| Compound | System | Functional | Remark | Result |
|---|---|---|---|---|
| bare TiN(100) slab | inhibitor layer of acetylacetone (enol) (bound by Hacac → C5H7O2* + ½ H2), 1.78 nm² cell | optB88-vdW//r2SCAN+rVV10 | r2SCAN+rVV10 missed its lab check on layers' densities and losses; its electronic state is in doubt | saturation coverage (until sites run out or further molecules gain over 1.5 eV less than the first) 3.4 molecules per nm² |
| an O vacancy in amorphous In-Ga-Zn oxide (In:Ga:Zn = 1:1:4) | 156-atom sample no. 2, Fermi level at the conduction band minimum, against ½O2 | DFT-r2SCAN | a learned potential made the glass; not checked against measurements; corrected for the glass's own relaxation | formation energy at the most stable site (charge +2) 1.86 eV |
| the second intermediate in the aqueous cleavage of the Si-O bond of Si(OH)2F-OSi(OH)3 (a cluster model of SiO2) by H3PO4 with H3O⁺ | 3 further explicit waters, etchant at 1 mol/L, its parts already together, associative path; at this point: adduct | B3LYP-D4/C-PCM | - | Si-O distance (bond to the leaving group) 1.943 Å |
| polar o-Hf0.5Zr0.5O2 (Pca2_1) with a cation sublattice that is 12.5% Mo and 6.25% vacant, the vacancies compensating the Mo | stress-free, one quasi-random Zr14Hf12Mo4O64 cell, lowest unconstrained path found for polarization reversal in 32 formula units | HSE06 on r2SCAN+rVV10 geometries | not checked against measurements | switching barrier 36.2 meV per formula unit |
| Ir(111) with a quarter monolayer of O adsorbed at fcc hollows in a (2×2) pattern | surface O atom (bonded to 3 Ir, and to Hf of the adsorbate; 0.2 Å above the adsorbate-free surface's top heavy atom) beside intact adsorbed HfCp(NMe2)3, coverage 0.98 per nm² | r2SCAN ΔSCF on r2SCAN+rVV10 geometries | its lab check passed, but had no case like this | core-level O 1s binding energy (from the Fermi level, calibrated to one measured line) 530.12 eV |
| adsorbate-free Ru(0001) | adsorbed product of the step Ru(EtCp)2 → C14H17Ru* + H* (Ru(EtCp)2 dissociates at a C-H bond of an ethyl's CH3), coverage 0.99 per nm² | r2SCAN on r2SCAN+rVV10 geometries | the product may have lower forms | work function with the adsorbate 3.21 eV |
| a-InGaZnO (In:Ga:Zn = 1:3:6) | Zn atom (bonded to 4 O; to 5 O without the defect; 2.43 Å from the defect) at interstitial H (charge -1; as a hydroxyl; nearest metals Zn at 2.4 Å, Zn at 2.5 Å, Zn at 2.6 Å, Ga at 2.6 Å and Zn at 3.0 Å) | LAK on r2SCAN geometries | such values missed their lab check; a learned potential made the glass; metals trap two of the electrons, and in HSE06 such forms are almost never as stable as charge +1; includes a lasting rearrangement of the glass | quadrupole coupling C_Q of ⁶⁷Zn -22.5 MHz |
| polar orthorhombic (Pca21) Hf0.25Zr0.75O2 with Gd on 12.5% of the cation sites and compensating vacancies on 3.12% of the O sites | stress-free, one quasi-random Zr21Hf7Gd4O62 cell | DFT-r2SCAN | not checked against measurements; the polar phase is strongly distorted; a more distorted form of the stress-free polar phase is lower; uncertain, as one strain is very soft | Hill bulk modulus 181 GPa; Hill shear modulus 69 GPa |